ZrSe2 monolayer on a Ga(010) electrode | r2SCAN+rVV10 with HSE06 band edges (remark: this method failed a lab check: a barrier's change between two contacts, against spectra) | Ec − EF at the interface 0.257 eV | EF − Ev at the interface 0.785 eV